orthorhombic GaS (space group No. 58), +1% uniaxial strain along [100] by rMGGAC (remark: doubtful: the run may have ended in a false, metastable or unconverged electronic or spin state) -> calculated VBM–CBM gap 2.66 eV [experiment: unstrained GaS (P63/mmc): band gap 2.5 eV]
tetragonal CdSn<sub>4</sub>Se<sub>5</sub> (space group No. 87) by optB88-vdW -> calculated VBM–CBM gap 0.00 eV
wurtzite GaN (space group P63mc), +1.2% uniaxial strain along [11-20] by GW (G0W0 from PBEsol) (remark: doubtful: the result may have an error that comes from the set-up or the analysis) -> calculated VBM–CBM gap 2.98 eV [experiment: unstrained GaN (P63mc): band gap 3.3 eV (298 K)]
orthorhombic MgAl<sub>2</sub>O<sub>4</sub> (space group No. 63) by HSE -> calculated VBM–CBM gap 7.18 eV